{"formula": "Au2Ag3Mg", "sg": "R32", "xc": "r2SCAN meta-GGA", "calculated band gap [eV]": 0.00}